Calculated properties

Ni3SnN (Pm-3m), +1.5% biaxial strain in the (111) plane; DFT (PBEsol); volume per atom 11.5 Å3/atom
SrRuTeO6 (P312), at 10 gigapascals; vdW-DF2; max. atomic spin moment ms 1.461 μ_B
Co4Ga3Ge (P4/mmm), -0.5% uniaxial strain along [110]; PET-OMat-S (machine-learned potential); E_strain 0.127 meV per atom; σ (uniaxial, tension positive) -0.648 GPa
VIr7 (Fm-3m); DFT-LDA; volume per atom 13.6 Å3/atom
InGa2AlP2As2 (Cm); DFT-LDA (remark: doubtful: it includes the strain energy of another functional's geometry); heat of formation -0.35 eV per atom
Rb2AsCl5 (I4mm); PET-MAD-S 1.6 (machine-learned potential); volume per atom 31.2 Å3/atom
Fe6SbSi (P4/mmm); DFT (r2SCAN) (remark: doubtful: it relaxed to a cell whose proportions differ from the given one's by over 8%); magnetic moment per atom 1.84 μB/atom
Hf2Ti3NbN6 (P-3m1); PET-MAD-S 1.6 (machine-learned potential); wavenumber of the lowest-lying optical phonon at the Brillouin zone centre (negative if imaginary) 78.60 1/cm
ordered V3W0.5Mo0.5 (Amm2); MACE-MPA-0 (machine-learned potential) (remark: without LO-TO splitting); ω_max(Γ) 284 1/cm
Mg4SSeTe2 (R3m); AM05; electron effective mass m* 0.21 m_e
Mg4ZnS2Se3 (Imm2); HISS; calculated bandgap 4.08 eV
ScZrRuCu (F-43m); mBEEF; density of states within about 0.2 eV of the Fermi energy 0.570 states/eV per atom